compound & symmetry & case & method & remark & result \\
\hline
(Y, W) co-doped monoclinic HfO2 (P21/c) with 6.25% Y and 3.12% W on the cation sites & - & zero stress, one Hf29Y2WO64 special quasirandom structure (SQS) & HSE06 & not checked against measurements & shortest axis of the pseudocubic unit cell 5.141 Å; intermediate pseudocubic lattice parameter 5.183 Å; longest cell edge in the pseudocubic setting 5.318 Å \\
B-N bond hydrolysis of B(OH)2-NHBH2 (BN cluster model) in water & - & in neat water with 3 additional explicit waters, associative route & ωB97M-V/SMD//B3LYP-D4 & this method missed its lab check & electronic energy of the first saddle point (B–O bond formation) measured from the separated reactants 3.0 kJ/mol; TS2 electronic energy (3 × H transfer, vs. free reactants) 64.4 kJ/mol; INT2 (adduct) electronic energy relative to infinitely separated reactants 19.9 kJ/mol; electronic energy of the boron–nitrogen bond cleavage transition state (TS3) referenced to the infinitely separated reactants 24.8 kJ/mol \\
carbon (C) & Fd-3m & Si–H complex (Si_C–H_i), net spin moment: 0 μB for charge +1, 1 μB for charge 0, metastable defect configuration for charge +1 & HSE06 & the pair isn't bound at some charges & charge-state transition level (0/+1) referenced to the VBM 1.98 eV; donor ionization energy (0/+1) 3.32 eV \\
the aqueous cleavage of the In-N bond of [In(OH)3-NH2]⁻ (a cluster model of InN in an alkali) by HF2⁻ & - & 3 further explicit waters, etchant at 1 mol/L, an alternative to the lowest path found, a path on which the metal first binds the new group & r2SCAN-D4/SMD//B3LYP-D4 & this method missed its lab check; continuum solvation is poor at so high a charge; the metal has fewer neighbors than in many solids, so may react far more easily than its film; the metal may hold too few waters; ωB97M-V's barriers on metals are below measured ones & Gibbs free energy barrier at 25 °C (largest rise from the reactants or any preceding minimum) 41.1 kJ/mol \\
HBr adsorbed on 4H-SiC(000-1), with one H on each top C atom & - & coverage 1.02 per nm², intact & r2SCAN+rVV10 & - & net QTAIM charge of the adsorbate -0.01 e; vacuum energy level shift on adsorption 0.35 eV \\
bilayer of GaSe-type GaInSe2 (Se-Ga-In-Se from the bottom) on ZrSe2 in AbC CaaC stacking & - & registry given bottom first, anions in caps, strained to a shared lattice constant a & r2SCAN+rVV10 & not checked against measurements & energy relative to AbC AbbA stacking 81.88 meV per unit cell; interlayer gap Δz between the interfacial atomic planes 3.809 Å; electrostatic potential jump from the vacuum below to the vacuum above -162.3 mV \\
2H-tungsten(IV) sulfide & - & Cr dopant on a W site & DD-RSH-CAM & unreliable, as a larger cell changes the relaxation energy greatly; this method missed its lab check on levels & reorganization energy for hole capture by the q = -1 defect 0.11 eV \\
a-InZnO (In:Zn = 1:5) & - & O atom (bonded to 2 In and 2 Zn; 2.97 Å from the defect) at an O vacancy with one H 2.6 Å away (charge +1; as H on metal; the missing O was bonded to 1 In and 3 Zn; the metals nearest to the vacant site are Zn at 2.4 Å, Zn at 2.6 Å, Zn at 2.7 Å, In at 2.9 Å and Zn at 3.1 Å) & r²SCAN & not checked against measurements; a learned potential made the glass; includes a lasting rearrangement of the glass; without the cell's charged background, about 0.2 eV higher per unit of positive charge; with the core hole its sign may differ & initial-state oxygen 1s core-electron binding energy minus its mean value in the film without defects 0.35 eV; O 1s binding energy shift in the initial-state approximation, relative to the same atom without the defect 0.23 eV \\
IrAl & Pm-3m & vacancy-mediated Sb diffusion, Al-site substitutional–vacancy pair, vacancy also on the Al site & PBEsol on r2SCAN geometries & the same calculation in r2SCAN missed its lab check; may not be converged with the cell's size; an upper bound & activation energy of diffusion at a fixed vacancy concentration 1.45 eV \\
Ti2CN & I4_1/amd & Cd dopant on a N site, alloy with an ordered atomic arrangement & RPBE on r2SCAN geometries & not checked against measurements & dissolution energy of Cd with bulk Cd and N2 as reference states 8.13 eV \\
chd adsorbed on Ru(0001) precovered with 1.9 (MeCp) per nm² & - & 1.59 nm² cell, chd: 1,3-cyclohexadiene & RPBE//rev-vdW-DF2 & the same calculation in rev-vdW-DF2 missed its lab check on clean surfaces & adsorption energy ΔE_ads (exothermic negative) -0.04 eV \\
β-trisilicon tetranitride & - & Hf–Hf complex (Hf_Si–Hf_Si), charge -1, spin 1/2, about C1 symmetry, nucleus: Si with 4 N at 1.67 to 1.77 Å, 3.07 Å from the atom with the most spin & HSE06 & the isotropic part lacks core polarization & isotropic hyperfine constant a(²⁹Si) -19.5 MHz; anisotropic part b of the silicon-29 hyperfine interaction (where A∥ = a + 2b) -1.82 MHz \\
interstitial nitrogen near the interface of SiO2 on Si3N4 & - & 1.2 Å inside a-SiO2 from interface 1, coordinated by 1 N (q = +3) or 3 Si (q = -3), EF = EV of a-Si3N4, N2 molecule reference & HSE06 & one site in one model; the defect moves or rebonds away from this site; not checked against measurements & formation energy of the 0 charge state 2.83 eV \\
pristine monoclinic HfO2(-111) & - & C atom (bonded to 3 H and C; one of 2 alike) of intact adsorbed AlMe2(OiPr), at a coverage of 0.76/nm² & r2SCAN+rVV10 & - & C-H bond distance 1.09 Å; C–C bond length 1.52 Å; z − z(top heavy atom of the adsorbate-free surface) 2.5 Å \\
bare AlN (10-10) substrate & - & Cl atom (bonded to 2 Al of the surface) of the adsorbed product of the step TiCl4 → TiCl3* + Cl*, at a coverage of 1.08/nm² & HSE06 ΔSCF on r2SCAN+rVV10 geometries & not checked against measurements; the product may have lower forms & Cl 2p3/2 binding energy shift relative to Cl bonded to Ti in gas-phase TiCl4 -2.55 eV \\
reaction CNH* → NH* + C* on Al-terminated D023-ZrAl3(110) & - & - & optB88-vdW//rev-vdW-DF2 & not checked against measurements & reaction energy E_rxn, non-interacting separate adsorbates -1.19 eV \\
reactant complex (RC) of the protolysis Al(OH)2F(g) + H2O(g) → Al(OH)3(g) + HF(g) & - & total electron spin 0 & ωB97X-D3(BJ) & - & separation of the hydrogen and fluorine atoms between which the reaction forms a bond 3.55 Å; Mayer bond order (MBO) of the H–F bond created during the reaction 0.00 \\
amorphous In-Ga oxide (In:Ga = 1:1) & - & O atom (bonded to 3 In and 1 Ga; 3.72 Å from the defect) at an O vacancy (charge +2; the missing O was bonded to 3 In and 1 Ga; nearest metals In at 2.3 Å, Ga at 2.4 Å, In at 2.6 Å, In at 2.8 Å and In at 3.8 Å) & r²SCAN & not checked against measurements; a learned potential made the glass; without the cell's charged background, about 0.2 eV higher per unit of positive charge; with the core hole its sign may differ & initial-state oxygen 1s core-electron binding energy minus its mean value in the film without defects 0.36 eV; O 1s binding energy shift in the initial-state approximation, relative to the same atom without the defect 0.01 eV \\
a-InGaO (In:Ga = 2:1) & - & O atom (bonded to 2 In and 1 Ga; 2.53 Å from the defect) at interstitial H (charge -1; as a hydroxyl; nearest metals Ga at 2.4 Å, In at 2.7 Å, In at 2.8 Å, Ga at 2.8 Å and In at 3.0 Å) & LAK on r2SCAN geometries & such values missed their lab check; a learned potential made the glass; it may ionize in a larger cell; metals trap two of the electrons, and in HSE06 such forms are almost never as stable as charge +1 & C_Q(¹⁷O) 5.43 MHz \\
Ga2O3 with an amorphous structure & - & O atom (bonded to 3 Ga at 1.84 to 1.96 Å), quenched sample no. 8, free of defects & r²SCAN & such values missed their lab check; a learned potential made the glass & C_Q(¹⁷O) 3.03 MHz; asymmetry parameter of the nuclear quadrupole interaction 0.45 \\
B1 magnesium monoxide & - & Co dopant on a Mg site, spin magnetic moments of 1 and 0 μB in charge states +2 and +1, respectively & HSE06 + one-dimensional multiphonon theory & the spin is unsure; other routes probably dominate; such values missed their lab check badly, and real capture can be far faster & direct multiphonon-emission cross section for valence-band hole capture at 300 K, q = +1 6.4e-24 cm²; direct multiphonon-emission cross section for valence-band hole capture at 450 K, q = +1 1.8e-23 cm²; hole capture coefficient Cp at 300 K by direct multiphonon capture, initial charge state +1 5e-17 cm³/s; Ea(σp) near 300 K, q = +1 before capture 0.07 eV \\
RuTi & Pm-3m & Sc dopant on a Ti site & PBEsol on r2SCAN geometries & not checked against measurements & heat of solution of scandium (references: bulk Sc and bulk Ti) 0.28 eV \\
BN & F-43m & interstitial Si, with the pure elements as reservoirs & HSE06 & a lower state may be missing; the guest may have taken a host atom's site; not checked against measurements & ground-state defect charge for EF − EV = Eg/2 1 e; defect formation energy at the valence band maximum (q = +4) 4.46 eV; defect formation energy at the valence band maximum (q = +1) 10.05 eV \\
vacuum-separated Hf0.5Zr0.5O2 (100) slab containing 8 cation planes and constructed from the tetragonal structure (space group P42/nmc) & - & indexed with a = 3.6 Å, b = 3.6 Å, c = 5.2 Å, alternating Hf/Zr layers, coverage of 1 HF per 37 Å² surface cell on each side & HSE06 on r2SCAN+rVV10 geometries & not checked against measurements; it may have no barrier to the lower form; only metastable & E_surf (mean of both faces, relative to the crystal and free HF at 0 K) 0.4 J/m²; ΔE vs. bulk m-phase (P21/c) and free HF at 0 K 228.5 meV per cation \\
reaction Ni(EtCp)2* → Ni(cyclo[C(CHCH3)CHCHCHCH])(EtCp)* + H* on Al/Ni-terminated NiAl(110) precovered with 2.4 (EtCp) per nm² & - & 1.64 nm² of surface per periodic cell & harmonic transition-state theory on RPBE//rev-vdW-DF2 & the barrier may be too high, as the path starts above the reactants' lowest state; the layer rearranges into a higher form than its reference, and a lower one may exist; the search may have missed a lower arrangement of the layer; may be too fast, as any rise to the separated fragments isn't counted & log10 of the reactive sticking probability at 300 °C, assuming no blocking by the layer -35.7 \\
Os2Al3 & I4/mmm & free-standing 1.76 nm thick (110) film, 8 atomic layers, 300 K, current along [1-1-1] & RPBE on rescaled r2SCAN geometries & not checked against measurements & width-normalized ballistic conductance at ΔEF = -0.2 eV 9.19 G₀/nm; width-normalized ballistic conductance at ΔEF = -0.1 eV 8.61 G₀/nm; width-normalized ballistic conductance at ΔEF = +0.1 eV 6.41 G₀/nm; width-normalized ballistic conductance at ΔEF = +0.2 eV 5.48 G₀/nm \\
decomposition of surface-bound HCOOH to surface-bound COOH and H on Rh(111) with 3.0 coadsorbed PF3 per nm² & - & 1.01 nm² of surface per periodic cell & r2SCAN+rVV10//rev-vdW-DF2 & the same calculation in rev-vdW-DF2 missed its lab check on clean surfaces' barriers; the slab's lower magnetic state isn't used & activation barrier relative to the adsorbed reactant 0.37 eV; activation barrier for the back reaction starting from separately adsorbed products 1.10 eV \\
a-In–Ga–Zn–O with cation ratio In:Ga:Zn = 4:1:1 & - & O atom (of a hydroxyl; neighbours Ga at 1.93 Å (which has 5 O), In at 2.25 Å (6 O); H at 0.971 Å; 0.97 Å from the defect) at interstitial H (charge +1; as a hydroxyl; nearest metals Ga at 2.3 Å, Ga at 2.6 Å, In at 2.7 Å, Zn at 3.2 Å and In at 3.2 Å) & r2SCAN with half a core hole & such values missed their lab check; a learned potential made the glass & O K-edge absorption onset shift relative to the same atom without the defect 2.06 eV; shift in the center of gravity of the O K-edge absorption relative to the same atom without the defect 1.59 eV \\
gaseous Hf(NiPr2)(OMe)3 & - & name: (diisopropylamido)trimethoxohafnium & B2GP-PLYP-D3(BJ)//ωB97X-D3(BJ) & not checked against measurements; the ion is at best metastable & EA_ad -0.72 eV; anion VDE 0.38 eV \\
C11b MoSi2 with Sb substituted on Si sites at the (103)[010] symmetric tilt grain boundary & - & 0.99 nm² per solute atom & RPBE & not checked against measurements & effect of solute on work of separation, per solute atom, Rice-Wang (positive = cohesion-enhancing, negative = embrittling), without solute rearrangement to other surface sites -2.12 eV \\
Q³ α-cristobalite SiO2(101) surface (4.9 SiOH nm⁻²) & - & band of the O-H stretch of OH bonded to Zn (one mode per cell) at the reacting site before the step Zn-O-H* + HfCl4 → Zn-O-HfCl3* + HCl (earlier: ZnMe2 binds at O-H and loses Me as CH4, then H2O replaces the grafted group's Me with OH, releasing CH4), cell covering 1.6 square nanometres & rev-vdW-DF2 & not checked against measurements & surface-normal component of the infrared intensity per cell 4.4 km/mol \\
monoclinic ZrO2 & P21/c & Si on Zr's site next to interstitial O, charge +1, spin 1/2, about C1 symmetry, nucleus: O with 1 O at 1.32 Å, 1 Si at 1.85 Å and 1 Zr at 2.71 Å, part of the defect and with the most spin & r2SCAN on HSE06 geometries & the sign means little, as η is near 1 & ¹⁷O quadrupolar coupling constant CQ 11.6 MHz \\